{"compound": "rhombohedral intermetallic MnAu", "space_group": "R-3m", "method": "PET-OMat-S (machine-learned potential)", "remark": "not the ground state", "volume [Å³/atom]": 16.8}
{"compound": "trigonal CuSbPBr", "space_group": "P3m1", "method": "MACE-MPA-0+D3(BJ) (machine-learned potential)", "ΔH_f [eV per atom]": -0.17}
{"compound": "monoclinic ordered InGa0.5Al0.5S3", "space_group": "Cm", "method": "DFT (PBEsol)", "volume [Å³/atom]": 20.7}
{"compound": "rhombohedral ordered MgGe0.5Si0.5O3", "space_group": "R3", "method": "rigid-ion Morse (force field)", "elastic stiffness constant C44 [GPa]": 63.82, "ν_VRH": 0.302, "polycrystalline longitudinal elastic wave velocity v_l [km s⁻¹]": 8.563, "speed of sound (shear waves, polycrystal) [km s⁻¹]": 4.558, "Debye temperature from elastic constants [K]": 713.9}
{"compound": "rutile tin(IV) oxide", "lab value": "a = 4.737, c = 3.185 Å (tetragonal), density 6.95 g/cm³ (cassiterite, single crystal)", "method": "DFT (PBEsol)", "cell length a [Å]": 4.773, "cell parameter along the c axis [Å]": 3.217, "theoretical density [g/cc]": 6.830, "mean NN distance [Å]": 2.067}
{"compound": "Fe3Co4", "space_group": "R-3m", "method": "r2SCAN+rVV10", "near-Fermi-level density of states (DOS, window half-width ≈ 0.2 eV) [states/eV per atom]": 1.451}
{"compound": "rhombohedral copper aluminum vanadium oxide (Cu3Al3VO8)", "space_group": "R-3m", "method": "r2SCAN meta-GGA", "magnetization M [μB/atom]": 0.07}
{"compound": "monoclinic AuSbMo2O8", "space_group": "P2", "method": "DFT (PBEsol)", "hole effective mass (harmonic mean over directions) [m_e]": 1.244}